DFT results

r²SCAN predicts that hexagonal Ba7H12F2 (P-6, no. 174) has an electron band mass of 1.40 m0.

r²SCAN gives hexagonal Ca2Cu3Si (P63/mmc, no. 194) (remark: metallic, and in good metals electrons carry most of the heat) a bulk modulus divided by modulus of rigidity of 1.78, a longitudinal sound velocity of 5.25 km s⁻¹, a shear-wave speed cs of 2.97 km s⁻¹, an average speed of sound of 3.31 km s⁻¹, a TD of 383 K and a minimum phonon thermal conductivity of 0.94 W/(m·K).

r²SCAN+rVV10 predicts that Co2Te (Cmcm) has an on-site magnetic moment m_Te of -0.05 μ_B.

r²SCAN predicts that monoclinic Ca2NiZn2 (C2/m, no. 12) has a Ca 3d partial density of states at the Fermi level per eV per Ca atom of 0.53, a Ni 3d partial density of states at the Fermi level per eV per Ni atom of 0.50 and a Zn 3d partial density of states at the Fermi level per eV per Zn atom of 0.008.